Relaxed structures from a DFT study of Ni on Ga's site at the As core of the Lomer edge dislocation in GaAs (F-43m)

They can include metastable forms and reference structures, such as a clean host or a free molecule. Learned potentials proposed many of the starting structures, and made any amorphous part.

The defect in the dipole's cell (As280Ga279Ni, net moment 1 μB), relaxed in r2SCAN:
560
Lattice="19.9079 -20.1493 -2.0116 19.9108 20.1493 1.9971 0 0 16.0337" pbc="T T T"
Ga 19.943 -18.002 -0.008
As 22.04 -16.565 -0.009
As 18.066 -16.51 -0.009
Ga 24.433 -12.284 -0.01
Ga 20.442 -12.249 -0.009
Ga 16.547 -12.141 -0.008
Ga 12.629 -11.979 -0.007
As 26.512 -10.885 -0.01
As 18.534 -10.752 -0.008
As 22.455 -10.812 -0.01
As 10.61 -10.678 -0.005
As 14.637 -10.678 -0.008
Ga 8.627 -6.674 -0.003
Ga 12.597 -6.677 -0.007
Ga 16.504 -6.562 -0.007
Ga 20.378 -6.472 -0.01
Ga 24.387 -6.466 -0.011
Ga 28.472 -6.378 -0.012
Ga 32.577 -6.378 -0.011
As 10.615 -5.363 -0.004
As 6.722 -5.224 -0.002
As 14.506 -5.226 -0.005
As 18.362 -5.035 -0.008
As 22.327 -5.025 -0.009
As 26.364 -4.975 -0.011
As 34.689 -4.974 -0.012
As 30.526 -4.856 -0.01
Ga 9.395 -1.238 -0.004
Ga 11.83 -1.239 -0.002
Ga 5.548 -0.823 -0.002
Ga 15.684 -0.82 -0.005
Ga 1.536 -0.742 -0.001
Ga 19.716 -0.731 -0.003
Ga 23.785 -0.663 0.01
Ga 37.319 -0.697 -0.013
Ga 27.78 -0.618 -0.018
Ga 33.226 -0.617 -0.01
As 25.673 0.861 0.109
As 19.552 -19.403 1.996
Ga 18.289 -15.095 1.995
Ga 22.257 -15.141 1.995
As 20.327 -13.672 1.995
As 24.346 -13.738 1.994
As 16.473 -13.517 1.996
Ga 18.537 -9.358 1.996
Ga 22.46 -9.365 1.994
Ga 26.504 -9.393 1.994
Ga 10.61 -9.336 1.998
Ga 14.63 -9.333 1.996
As 8.605 -8.016 2.001
As 12.623 -8.02 1.998
As 16.582 -7.931 1.997
As 20.476 -7.897 1.995
As 24.468 -7.928 1.994
As 28.514 -7.877 1.993
Ga 10.609 -4.032 2
Ga 6.838 -3.863 2.002
Ga 14.386 -3.864 1.998
Ga 18.169 -3.621 1.996
Ga 22.147 -3.591 1.994
Ga 26.238 -3.515 1.994
Ga 34.821 -3.517 1.992
Ga 30.502 -3.356 1.993
As 8.788 -2.514 2
As 12.438 -2.515 2.003
As 5.115 -2.215 2.003
As 16.114 -2.214 1.999
As 20.06 -2.146 1.996
As 24.074 -2.121 1.994
As 36.988 -2.117 1.99
As 28.231 -2.015 1.994
As 32.821 -2.023 1.992
Ga 8.182 1.91 2.001
Ga 13.05 1.908 2.001
Ga 4.05 2.099 2.003
Ga 17.191 2.099 1.999
Ga 21.248 2.183 1.996
Ni 25.023 2.169 1.996
Ga 35.911 2.209 1.989
Ga 28.738 2.671 1.993
Ga 32.237 2.686 1.992
As 10.615 3.104 2.001
As 6.239 3.466 2.001
As 14.997 3.462 2.002
As 19.112 3.585 2
As 23.139 3.66 1.997
As 26.646 3.805 1.995
As 34.266 3.934 1.991
As 30.487 4.267 1.992
Ga 8.601 7.718 2.001
Ga 12.632 7.717 2.001
Ga 16.705 7.864 2
Ga 20.69 7.904 1.999
Ga 24.591 7.999 1.996
Ga 28.503 8.16 1.993
As 10.616 9.241 2.001
As 14.627 9.264 2
As 18.68 9.341 2
As 22.607 9.393 1.997
As 26.501 9.47 1.995
Ga 24.637 13.584 1.996
Ga 16.758 13.681 1.999
Ga 20.767 13.671 1.998
As 18.819 15.122 1.998
As 22.781 15.111 1.997
As 25.674 0.86 3.882
Ga 26.657 5.256 3.948
Ga 19.948 -18.003 4
As 22.042 -16.565 3.999
As 18.072 -16.51 4
Ga 24.434 -12.284 3.998
Ga 20.442 -12.249 3.999
Ga 16.547 -12.141 4
Ga 12.628 -11.982 3.999
As 26.512 -10.885 3.998
As 18.533 -10.752 4
As 22.455 -10.812 3.998
As 10.606 -10.685 3.998
As 14.636 -10.679 4
Ga 8.627 -6.675 4.005
Ga 12.597 -6.678 4.001
Ga 16.504 -6.562 4.001
Ga 20.378 -6.472 4
Ga 24.387 -6.466 3.998
Ga 28.472 -6.378 3.999
Ga 32.577 -6.378 3.997
As 10.616 -5.363 4.005
As 6.723 -5.225 4.006
As 14.506 -5.226 4.003
As 18.362 -5.035 4
As 22.327 -5.025 3.999
As 26.364 -4.975 3.998
As 34.69 -4.974 3.996
As 30.526 -4.856 3.996
Ga 9.394 -1.238 4.005
Ga 11.829 -1.24 4.007
Ga 5.548 -0.822 4.007
Ga 15.684 -0.82 4.002
Ga 1.536 -0.742 4.007
Ga 19.715 -0.731 3.995
Ga 23.785 -0.662 3.978
Ga 37.319 -0.697 3.994
Ga 27.782 -0.618 4.005
Ga 33.226 -0.617 3.993
As 7.747 0.528 4.006
As 13.486 0.524 4.006
As 3.674 0.695 4.007
As 17.566 0.693 4.002
As 21.611 0.753 3.99
As 35.427 0.819 3.994
As 29.28 1.329 3.99
As 31.765 1.345 3.995
Ga 10.616 4.633 4.005
Ga 6.402 4.91 4.006
Ga 14.828 4.907 4.005
Ga 18.881 5.008 4
Ga 22.828 5.061 3.97
Ga 34.369 5.306 3.993
Ga 30.515 5.573 3.989
As 8.581 6.212 4.005
As 12.65 6.21 4.005
As 16.791 6.409 4.005
As 20.8 6.49 4.007
As 24.664 6.625 3.999
As 28.493 6.813 3.985
As 32.528 6.834 3.992
Ga 10.617 10.747 4.005
Ga 14.638 10.755 4.005
Ga 18.68 10.783 4.005
Ga 22.605 10.785 4.001
Ga 26.509 10.815 3.997
As 16.673 12.221 4.004
As 20.666 12.248 4.002
As 24.559 12.215 4
As 12.629 12.273 4.005
Ga 22.976 16.523 4.001
Ga 19.006 16.553 4.002
As 21.089 18.001 4.001
Ga 25.153 2.174 5.939
As 19.551 -19.403 6.005
Ga 18.291 -15.095 6.004
Ga 22.258 -15.141 6.004
As 20.329 -13.671 6.004
As 24.347 -13.738 6.003
As 16.476 -13.516 6.006
Ga 18.536 -9.358 6.005
Ga 22.46 -9.366 6.003
Ga 26.504 -9.394 6.003
Ga 10.61 -9.341 6.003
Ga 14.63 -9.334 6.004
As 8.607 -8.017 6.009
As 12.622 -8.022 6.005
As 16.581 -7.932 6.005
As 20.476 -7.897 6.004
As 24.468 -7.929 6.002
As 28.514 -7.878 6.002
Ga 10.609 -4.032 6.008
Ga 6.839 -3.864 6.011
Ga 14.385 -3.865 6.007
Ga 18.17 -3.62 6.002
Ga 22.149 -3.581 5.995
Ga 26.235 -3.517 6.003
Ga 34.823 -3.517 6
Ga 30.517 -3.362 6.002
As 8.788 -2.514 6.008
As 12.439 -2.515 6.012
As 5.116 -2.215 6.011
As 16.114 -2.214 6.007
As 20.059 -2.141 6
As 24.08 -2.101 5.99
As 36.988 -2.116 5.998
As 28.236 -2.026 6
As 32.823 -2.022 5.999
Ga 8.183 1.91 6.01
Ga 13.049 1.908 6.009
Ga 4.052 2.098 6.011
Ga 17.187 2.098 6.005
Ga 21.213 2.149 5.995
Ga 35.921 2.207 5.997
Ga 28.789 2.676 5.984
Ga 32.257 2.682 5.996
As 10.616 3.104 6.009
As 6.24 3.466 6.01
As 14.995 3.462 6.009
As 19.107 3.581 6.004
As 23.09 3.638 5.98
As 26.768 3.931 5.99
As 34.28 3.935 5.999
As 30.523 4.277 5.997
Ga 8.601 7.718 6.009
Ga 12.633 7.717 6.009
Ga 16.707 7.863 6.009
Ga 20.694 7.901 6.01
Ga 24.594 8.001 5.998
Ga 28.497 8.152 5.99
As 10.617 9.241 6.009
As 14.629 9.263 6.009
As 18.682 9.338 6.011
As 22.608 9.393 6.006
As 26.502 9.47 6.002
Ga 24.638 13.583 6.004
Ga 16.759 13.681 6.009
Ga 20.768 13.671 6.007
As 18.82 15.122 6.006
As 22.782 15.11 6.005
Ga 19.948 -18.003 8.009
As 22.043 -16.565 8.008
As 18.072 -16.51 8.008
Ga 24.434 -12.284 8.007
Ga 20.443 -12.249 8.008
Ga 16.549 -12.14 8.01
Ga 12.631 -11.98 8.011
As 26.513 -10.886 8.007
As 18.535 -10.751 8.01
As 22.455 -10.812 8.007
As 10.613 -10.677 8.012
As 14.639 -10.677 8.01
Ga 8.628 -6.676 8.013
Ga 12.595 -6.682 8.01
Ga 16.505 -6.562 8.009
Ga 20.38 -6.468 8.005
Ga 24.385 -6.467 8.006
Ga 28.472 -6.38 8.006
Ga 32.58 -6.38 8.006
As 10.617 -5.364 8.014
As 6.723 -5.226 8.014
As 14.505 -5.228 8.012
As 18.362 -5.033 8.008
As 22.329 -5.017 8.002
As 26.362 -4.976 8.006
As 34.69 -4.974 8.004
As 30.528 -4.858 8.006
Ga 9.395 -1.238 8.013
Ga 11.829 -1.24 8.015
Ga 5.549 -0.822 8.015
Ga 15.682 -0.821 8.011
Ga 1.536 -0.742 8.016
Ga 19.706 -0.738 8.007
Ga 23.746 -0.696 8.002
Ga 37.319 -0.697 8.002
Ga 27.824 -0.624 8.002
Ga 33.226 -0.619 8.003
As 7.747 0.528 8.014
As 13.485 0.524 8.014
As 3.674 0.695 8.016
As 17.562 0.693 8.011
As 21.6 0.749 8.005
As 25.636 0.822 7.992
As 35.427 0.82 8.002
As 29.28 1.347 8
As 31.767 1.347 8.003
Ga 10.617 4.632 8.014
Ga 6.403 4.91 8.014
Ga 14.831 4.906 8.013
Ga 18.888 5.002 8.009
Ga 22.859 5.038 7.995
Ga 26.677 5.294 7.998
Ga 34.372 5.307 8.003
Ga 30.524 5.574 8.001
As 8.582 6.211 8.014
As 12.652 6.21 8.013
As 16.797 6.406 8.013
As 20.82 6.469 8.009
As 24.667 6.628 8.005
As 28.513 6.832 8.004
As 32.534 6.837 8.003
Ga 10.618 10.746 8.014
Ga 14.64 10.754 8.013
Ga 18.682 10.781 8.014
Ga 22.607 10.785 8.009
Ga 26.511 10.813 8.007
As 16.675 12.22 8.013
As 20.668 12.247 8.011
As 24.561 12.214 8.009
As 12.63 12.272 8.013
Ga 22.976 16.523 8.009
Ga 19.007 16.554 8.01
As 21.09 18.002 8.009
As 19.551 -19.403 10.013
Ga 18.291 -15.095 10.013
Ga 22.258 -15.141 10.012
As 20.329 -13.672 10.012
As 24.347 -13.738 10.011
As 16.476 -13.517 10.014
Ga 18.538 -9.355 10.013
Ga 22.459 -9.365 10.011
Ga 26.503 -9.394 10.011
Ga 10.609 -9.341 10.02
Ga 14.63 -9.333 10.014
As 8.606 -8.017 10.019
As 12.622 -8.022 10.018
As 16.582 -7.93 10.015
As 20.478 -7.892 10.012
As 24.467 -7.928 10.011
As 28.514 -7.878 10.01
Ga 10.61 -4.032 10.017
Ga 6.839 -3.864 10.019
Ga 14.386 -3.865 10.015
Ga 18.169 -3.621 10.013
Ga 22.143 -3.59 10.011
Ga 26.231 -3.52 10.01
Ga 34.824 -3.519 10.009
Ga 30.522 -3.364 10.01
As 8.788 -2.514 10.016
As 12.439 -2.516 10.02
As 5.116 -2.215 10.019
As 16.113 -2.215 10.015
As 20.058 -2.143 10.013
As 24.071 -2.113 10.011
As 36.988 -2.117 10.007
As 28.229 -2.022 10.01
As 32.824 -2.022 10.008
Ga 8.183 1.91 10.018
Ga 13.048 1.908 10.018
Ga 4.052 2.098 10.02
Ga 17.185 2.096 10.015
Ga 21.204 2.143 10.013
Ga 25.139 2.198 10.012
Ga 35.921 2.207 10.006
Ga 28.793 2.678 10.01
Ga 32.257 2.681 10.009
As 10.616 3.104 10.018
As 6.24 3.466 10.018
As 14.995 3.462 10.018
As 19.105 3.58 10.017
As 23.079 3.637 10.014
As 26.772 3.933 10.011
As 34.28 3.934 10.008
As 30.524 4.279 10.009
Ga 8.602 7.717 10.018
Ga 12.635 7.716 10.017
Ga 16.71 7.86 10.017
Ga 20.704 7.888 10.015
Ga 24.594 8 10.012
Ga 28.507 8.163 10.01
As 10.618 9.24 10.017
As 14.631 9.261 10.017
As 18.69 9.33 10.016
As 22.609 9.391 10.014
As 26.503 9.468 10.012
Ga 24.639 13.583 10.013
Ga 16.759 13.682 10.016
Ga 20.769 13.671 10.015
As 18.82 15.122 10.014
As 22.782 15.11 10.013
Ga 19.948 -18.003 12.017
As 22.042 -16.565 12.016
As 18.072 -16.51 12.017
Ga 24.433 -12.284 12.015
Ga 20.442 -12.249 12.016
Ga 16.547 -12.14 12.018
Ga 12.628 -11.982 12.021
As 26.512 -10.886 12.015
As 18.534 -10.751 12.016
As 22.455 -10.812 12.015
As 10.605 -10.685 12.026
As 14.636 -10.679 12.019
Ga 8.627 -6.675 12.022
Ga 12.598 -6.677 12.019
Ga 16.505 -6.56 12.019
Ga 20.38 -6.468 12.018
Ga 24.385 -6.467 12.015
Ga 28.472 -6.38 12.014
Ga 32.58 -6.38 12.013
As 10.616 -5.363 12.022
As 6.723 -5.225 12.023
As 14.506 -5.225 12.021
As 18.363 -5.032 12.018
As 22.329 -5.017 12.02
As 26.363 -4.976 12.015
As 34.69 -4.975 12.013
As 30.528 -4.858 12.014
Ga 9.395 -1.238 12.021
Ga 11.83 -1.239 12.023
Ga 5.548 -0.823 12.023
Ga 15.682 -0.821 12.019
Ga 1.536 -0.743 12.024
Ga 19.706 -0.738 12.02
Ga 23.746 -0.696 12.02
Ga 37.319 -0.698 12.011
Ga 27.824 -0.625 12.019
Ga 33.226 -0.62 12.014
As 7.747 0.528 12.022
As 13.484 0.525 12.023
As 3.674 0.695 12.024
As 17.562 0.693 12.021
As 21.6 0.749 12.022
As 25.636 0.822 12.032
As 35.427 0.82 12.011
As 29.28 1.347 12.019
As 31.767 1.347 12.014
Ga 10.617 4.632 12.022
Ga 6.403 4.909 12.023
Ga 14.831 4.906 12.023
Ga 18.888 5.002 12.023
Ga 22.859 5.038 12.033
Ga 26.677 5.294 12.024
Ga 34.372 5.306 12.012
Ga 30.524 5.573 12.017
As 8.582 6.211 12.022
As 12.652 6.21 12.022
As 16.797 6.406 12.022
As 20.82 6.469 12.023
As 24.667 6.628 12.019
As 28.513 6.832 12.017
As 32.533 6.837 12.013
Ga 10.618 10.745 12.022
Ga 14.64 10.753 12.02
Ga 18.682 10.781 12.018
Ga 22.607 10.785 12.018
Ga 26.51 10.813 12.016
As 16.675 12.22 12.019
As 20.668 12.247 12.018
As 24.56 12.214 12.017
As 12.631 12.27 12.021
Ga 22.976 16.523 12.018
Ga 19.007 16.553 12.019
As 21.09 18.001 12.017
As 19.551 -19.403 14.022
Ga 18.289 -15.095 14.021
Ga 22.257 -15.141 14.02
As 20.327 -13.672 14.02
As 24.346 -13.738 14.019
As 16.473 -13.517 14.022
Ga 18.536 -9.358 14.021
Ga 22.46 -9.366 14.019
Ga 26.503 -9.394 14.019
Ga 10.61 -9.336 14.025
Ga 14.63 -9.333 14.022
As 8.605 -8.016 14.027
As 12.623 -8.019 14.023
As 16.581 -7.931 14.022
As 20.476 -7.897 14.02
As 24.468 -7.929 14.019
As 28.514 -7.878 14.018
Ga 10.61 -4.031 14.025
Ga 6.839 -3.863 14.027
Ga 14.387 -3.863 14.024
Ga 18.17 -3.619 14.023
Ga 22.149 -3.581 14.028
Ga 26.235 -3.517 14.018
Ga 34.824 -3.518 14.017
Ga 30.518 -3.362 14.017
As 8.788 -2.514 14.025
As 12.439 -2.515 14.028
As 5.115 -2.215 14.028
As 16.115 -2.213 14.025
As 20.06 -2.141 14.026
As 24.079 -2.102 14.032
As 36.988 -2.117 14.016
As 28.236 -2.025 14.021
As 32.824 -2.022 14.018
Ga 8.182 1.91 14.027
Ga 13.049 1.908 14.026
Ga 4.052 2.098 14.028
Ga 17.187 2.098 14.026
Ga 21.213 2.149 14.032
Ga 35.921 2.207 14.016
Ga 28.789 2.676 14.035
Ga 32.257 2.681 14.021
As 10.615 3.104 14.027
As 6.24 3.466 14.027
As 14.995 3.462 14.028
As 19.107 3.582 14.029
As 23.09 3.638 14.048
As 26.767 3.93 14.032
As 34.28 3.934 14.016
As 30.523 4.276 14.021
Ga 8.601 7.717 14.026
Ga 12.633 7.716 14.026
Ga 16.707 7.863 14.025
Ga 20.693 7.901 14.02
Ga 24.594 8.001 14.026
Ga 28.496 8.151 14.03
As 10.617 9.24 14.026
As 14.629 9.263 14.025
As 18.682 9.338 14.022
As 22.608 9.393 14.022
As 26.502 9.47 14.022
Ga 24.638 13.583 14.021
Ga 16.76 13.681 14.023
Ga 20.768 13.671 14.022
As 18.82 15.122 14.022
As 22.782 15.11 14.021
Ga 25.152 2.173 14.085
As 7.746 0.528 16.031
As 13.486 0.524 16.032
As 3.674 0.695 16.032
As 17.566 0.693 16.03
As 21.612 0.753 16.036
As 35.427 0.819 16.019
As 29.279 1.328 16.029
As 31.765 1.345 16.022
Ga 10.616 4.632 16.031
Ga 6.402 4.91 16.031
Ga 14.828 4.907 16.031
Ga 18.88 5.009 16.033
Ga 34.368 5.306 16.021
Ga 30.515 5.572 16.028
As 8.581 6.211 16.03
As 12.649 6.21 16.03
As 16.79 6.41 16.03
As 20.799 6.49 16.024
As 24.663 6.625 16.027
As 28.492 6.812 16.035
As 32.527 6.834 16.023
Ga 10.617 10.746 16.03
Ga 14.638 10.754 16.029
Ga 18.68 10.782 16.027
Ga 22.605 10.785 16.027
Ga 26.509 10.815 16.026
As 16.673 12.221 16.028
As 20.666 12.248 16.027
As 24.559 12.215 16.025
As 12.629 12.272 16.03
Ga 22.976 16.523 16.026
Ga 19.007 16.553 16.027
As 21.089 18.001 16.026
Ga 22.826 5.061 16.056
Ga 26.656 5.255 16.073
